Simulation summary

Zr2HfC2 (C2/c, no. 15), (11-1) face by r²SCAN → surface energy γ 2.13 J m⁻²
Cs2NaBiO3 (P213), (221) surface by r²SCAN (remark: perhaps lowered by a distortion) → surface energy γ 0.28 J m⁻²
Zn5I2O12 (R3, no. 146), (0001) face by r²SCAN (remark: may be polar) → surface energy γ 0.68 J m⁻²
Ta2NaN3 (P-3m1, no. 164), (0001) face by r²SCAN → surface energy γ 1.01 J m⁻²
Zn6Sr5NaO12 (Pmn2_1, no. 31), (011) face by r²SCAN → surface energy γ 0.87 J m⁻²
PdMgCa (Pnma, no. 62), (100) face by r²SCAN → surface energy γ 0.90 J m⁻²
Ga2MgGeN4 (Pmn2_1, no. 31), (210) face by r²SCAN → surface energy γ 1.89 J m⁻²
GaNi3Sb (P-6m2, no. 187), (21-31) face, treated as non-magnetic by r²SCAN → surface energy γ 1.65 J m⁻²
BaSi4O9 (P321), (20-21) surface by r²SCAN (remark: perhaps lowered by a distortion) → surface energy γ 1.38 J m⁻²
LaI2Cl (Cmcm, no. 63), (041) face by r2SCAN+rVV10 → surface energy γ 0.12 J m⁻²
CsMoReO7 (Cmc21), (150) surface by r2SCAN+U+rVV10 (remark: perhaps lowered by a distortion) → surface energy γ 0.33 J m⁻²
PbGe53 (F-43m, no. 216), (111) face by r²SCAN (remark: may be polar) → surface energy γ 1.13 J m⁻²